Simulation summary

amorphous InGaZnO4 quenched at 270 K/ps, metal atom (of those within 4 Å) whose 1s level changes most at an O vacancy (charge +2) by HSE06 ΔSCF on r2SCAN geometries (remark: not checked against measurements; a learned potential made the glass; most sites include a lasting rearrangement of the glass) → site-to-site variation (1σ) in the Ga 2p core-level shift across the 8 sites where the atom in question is Ga 0.38 eV, site-to-site variation (1σ) in the Zn 2p core-level shift across the 11 sites where the atom in question is Zn 0.35 eV